First-principles data

formula; space group; method; remark; E_f [eV atom⁻¹]
tetragonal La2SbO2; I4/mmm, no. 139; HSE06 hybrid DFT; doubtful: it includes the strain energy of another functional's geometry; -2.83